Computed values

We ran r2SCAN on an added Os atom in ZrN (Fm-3m) (having taken the site of one N, which it pushed off) and found that its Bader charge of Os is -1.45 e, its magnetic moment of Os is 0 μB, its relaxation volume is 27.4 Å³, its shortest Os-N distance is 1.96 Å and its shortest Os-Zr distance is 2.40 Å.

When the gas-phase oxidative addition Ru(CH3)Cp(CO) + Cl2 → Ru(CH3)CpCl2(CO) is calculated with r2SCAN-D4//ωB97X-D3(BJ) (remark: the same calculation in ωB97M-V missed its lab check on transition metals' reaction enthalpies), the reaction enthalpy at 298 K is -276.0 kJ/mol.

We ran r2SCAN on Mg on Ga's site at the Sb core of the 90° Shockley partial in GaSb (F-43m) (Burgers vector 1/6⟨112⟩, line along ⟨110⟩, glide plane (111), core structure: glide set, with the double-period reconstruction, one defect per 17.3 Å of line) (remark: this method missed its lab check in Si; includes the potential of a charged line, which depends on the cell) and found that its binding energy to the dislocation (positive if they attract, charge -1) is 0.62 eV.

We ran HISS on V_O + 2 H near the a-HfO2/a-SiO2 interface (1.2 Å into the a-HfO2 from interface 1) (remark: one site in one model; a nearby site is lower; a lower state of another sort isn't counted; a lower structure may be missing; the passivant doesn't stay bonded at the defect; not checked against measurements) and found that its passivation reaction energy (negative if exothermic) exchanging atoms with H2 molecules (Fermi level at mid-gap of amorphous HfO2) is -0.76 eV.

When the aqueous cleavage of the Si-C bond of Si(OH)3-CF3 (a cluster model of a low-k film, as made or after a plasma) by F⁻ (3 extra explicit H2O, [etchant] = 1 M, associative pathway) is calculated with LC-ωPBE-D3(BJ)/SMD//B3LYP-D4 (remark: this method missed its lab check), the Gibbs energy of the reactant complex relative to the separated reactants (25 °C) is 8.5 kJ/mol, the Gibbs energy of the first transition state relative to the separated reactants (Si-F forms, 25 °C) is 23.9 kJ/mol, the Gibbs energy of the intermediate relative to the separated reactants (adduct, 25 °C) is -12.5 kJ/mol, the Gibbs energy of the second transition state relative to the separated reactants (Si-C breaks and H transfer, 25 °C) is 67.0 kJ/mol and the Gibbs energy of the product complex relative to the separated reactants (25 °C) is -78.5 kJ/mol.

We ran DD-RSH-CAM + a hydrogenic model with r2SCAN's band mass on Se_N in indium mononitride (remark: an unsure finite-size correction; this method missed its lab check) and found that its transition level above valence band (+1/0) is 0.68 eV and its transition level below conduction band (+1/0) is 0.00 eV.

We ran PBEsol on HSE06 geometries on a vacancy of O next to a vacancy of Y in cubic Y2O3 (Ia-3) (charge 0, spin 1/2, on the Y site with 6 O at a mean 2.28 Å, about C1 symmetry, nucleus: Y with 6 O at 2.12 to 2.39 Å, 2.39 Å from the atom with the most spin) (remark: this charge is never the stable one) and found that its net spin on the atom (in its Voronoi cell) is -0.008 electrons.

When the reaction Ti-O + NH3 → Ti-NH2 + H-O of one molecule with one Ti-O bond in amorphous TiSi2O6 (at one 1.82 Å bond picked for a low transition state, with the attacked Ti bonded to 4 O, and the leaving O to 2 Ti at an angle of 131° to the bond, in the product) is calculated with r2SCAN+rVV10 (remark: a learned potential made the glass; other bonds change too), the Bader charge of the attacked Ti is 2.26 e, the Bader charge of the leaving O is -1.20 e, the Bader charge of the molecule's N is -1.38 e and the Bader charge of the transferred H is 0.62 e.